Computed values

1. GeTiO4 in F-43m, on the lattice of GeSiO4: r2SCAN calculated smallest direct gap 5.964 eV
2. orthorhombic CsTlBrF$_2$ in Imm2: AM05 calculated smallest direct gap 2.471 eV
3. monoclinic ScIn$_2$BN$_4$ in C2/m: r2SCAN calculated smallest direct gap 0.636 eV
4. hexagonal InGaSSe in P-6m2: PBE+D3(BJ) calculated smallest direct gap 0.651 eV